Compound & Symmetry & System & Theory & Remark & Result \\
\hline
a (110) superlattice of rock-salt MgO and ZnO & - & 2 and 2 cation planes in turn, stress-free & r²SCAN+rVV10 & not checked against measurements & energy ΔE relative to a phase-separated mixture of 0.5 MgO (B1) and 0.5 ZnO (B4) 72.1 meV per formula unit \\
acid hydrolysis of the Si–C bond in Si(OH)3-CH2Si(OH)3 (a cluster model of SiC or SiCO) by H3O⁺ in aqueous solution & - & microsolvated by 3 additional H2O, c(etchant) = 1 mol/L, dissociative path & LC-ωPBE-D3(BJ)/SMD//B3LYP-D4 & this method missed its lab check; no saddle was found, so a constrained structure stands in for it; probably too high, as the hydronium must stay beside the bond & ΔG‡ of TS3 for Si–O formation with H transfer at 25 °C, measured from the separated reactants 166.1 kJ mol⁻¹ \\
the reaction CH3CH2I* → CH2CH2I* + H* on Ru(0001) precovered with 2.5 acac per nm² & - & 1.59 nm² cell, acac: acetylacetonate & harmonic transition-state theory on RPBE//rev-vdW-DF2 & the barrier may be too high, as the path starts above the reactants' lowest state; the reactant is unbound in this method, so this means little & log10(k1/s⁻¹), forward step, T = 200 °C 3.9; log10(k1/s⁻¹), forward step, T = 300 °C 5.3; log10(k1/s⁻¹), forward step, T = 400 °C 6.3 \\
diffusion of the pair of substitutional Ti and a vacancy on Si sites along the (114)[1-10] symmetric tilt grain boundary in C11b WSi2 & - & - & RPBE & not checked against measurements & activation energy for migration along [1-10] 2.11 eV; activation energy for migration along [22-1] 4.05 eV; migration barrier along the easiest direction, referenced to bulk 0.93 eV; migration barrier in the easiest direction minus the bulk's, plus the segregation energy -1.63 eV \\
cubic In2O3 & - & Hg-on-In substitution, charge 0, spin 1/2, on the In site with 6 O at a mean 2.19 Å, about C2 symmetry, nucleus: O with 3 In at 2.17 to 2.22 Å and 1 Hg at 2.25 Å, 2.81 Å from the atom with the most spin, mean of 2 alike & r²SCAN on HSE06 geometries & - & e²qQ/h for ¹⁷O -2.24 MHz; Voronoi spin population of the atom 0.163 electrons \\
α-cristobalite SiO2(101) surface with 4.9 single silanol groups/nm² & - & reaction O-SiCl3* + H2 → O-SiHCl2* + HCl (co-reactant's ligand exchange; following O-H* + SiCl4 → O-SiCl3* + HCl; the grafted Si is bonded to one O of the surface), calculated in a cell of 1.63 square nanometers & r²SCAN+rVV10 & - & position of the slab's highest filled level on the vacuum scale following the reaction and release of any volatile product -8.00 eV; energy of the slab's lowest unoccupied state relative to the vacuum level after reaction and removal of any gas-phase product -1.40 eV; change in outward dipole moment per cell from the pre-reaction to the post-reaction surface (any gaseous product removed) 0.18 e Å \\
InP (F-43m) with Tl on 3.12% of the In sites (6.1×10²⁰ cm⁻³) & - & periodic array of neutral dopants, at the undoped r2SCAN+rVV10 lattice, no spin-orbit coupling & HSE06 on r²SCAN geometries & not checked against measurements & ΔE_VBM (doped minus undoped, host cores aligned) 0.015 eV; unfolded weight at the valence band edge Ev 100 %; fraction of the valence band edge state on thallium 1.0 %; CBM energy of the doped crystal relative to the pristine CBM, after alignment at the host cores -0.044 eV; unfolded weight at the conduction band edge Ec 98 %; Tl contribution to the conduction band minimum 3.2 % \\
Ir(111) with one fcc-bound O atom per four top-layer Ir atoms (2×2 periodicity) & - & Cl atom (bonded to Nb, and to Ir of the surface; one of 2 alike) of intact adsorbed NbCl5, at a coverage of 0.98/nm² & PBEsol ΔSCF on r²SCAN+rVV10 geometries & its lab check passed, but had no case like this; partly dissociated, with a bond stretched by over 18%; at best metastable, as a reacted form is lower; a bond of the surface opens & Cl 2p3/2 BE (vs. EF, one-point calibration to experiment) 197.90 eV \\
an extra H atom in amorphous Ru72B28 & - & in one cell, at the highest saddle of the easiest endless path, with nearby atoms Ru 1.71, Ru 1.74, Ru 1.76, B 1.93 Å away, without zero-point energy & PBEsol on rescaled r²SCAN geometries & the same calculation in r2SCAN missed its lab check on diffusion barriers; for H in metallic glasses such barriers are mostly above the measured ones; a learned potential made the glass & activation energy Qp for permeation from gaseous H2 on a per-atom basis 0.51 eV; diffusion activation energy 0.73 eV \\
amorphous InZnO_x (In/Zn = 1/1) & - & Zn atom (bonded to 4 O; 3.75 Å from the defect) at an O vacancy holding one H (charge -1; as H on metal; the missing O was bonded to 1 In and 2 Zn; nearest metals Zn at 1.8 Å, In at 2.4 Å, Zn at 2.4 Å, In at 3.4 Å and Zn at 3.7 Å) & DFT-r2SCAN & not checked against measurements; a learned potential made the glass; it may ionize in a larger cell; metals trap two of the electrons, and in HSE06 such forms are almost never as stable as charge +1; without the cell's charged background, about 0.2 eV higher per unit of positive charge; with the core hole its sign may differ & initial-state Zn 1s binding energy relative to the average for zinc in the defect-free film -0.25 eV; initial-state zinc 1s core-electron binding energy minus that of the same atom without the defect -0.02 eV \\
WC & P-6m2 & one F atom captured by the W monovacancy & RPBE on rescaled r²SCAN geometries & not checked against measurements & log10 of the vacancy-to-host-atom ratio at which half of the fluorine is trapped at 100 °C -49.4; log10 of the vacancy-to-host-atom ratio at which half of the fluorine is trapped at 400 °C -27.9; log10 of the vacancy-to-host-atom ratio at which half of the fluorine is trapped at 800 °C -17.9 \\
amorphous In-Ga oxide (In:Ga = 1:5) & - & O atom (bonded to 1 In and 2 Ga; 2.66 Å from the defect) at an O vacancy holding one H (charge +1; as H on metal; the missing O was bonded to 3 Ga; nearest metals Ga at 1.9 Å, Ga at 2.2 Å, Ga at 2.5 Å, Ga at 3.4 Å and Ga at 3.4 Å) & DFT-r2SCAN & not checked against measurements; a learned potential made the glass; includes a lasting rearrangement of the glass; without the cell's charged background, about 0.2 eV higher per unit of positive charge; with the core hole its sign may differ & initial-state O 1s binding energy relative to the average for oxygen in the defect-free film 0.34 eV; initial-state oxygen 1s core-electron binding energy minus that of the same atom without the defect 0.06 eV \\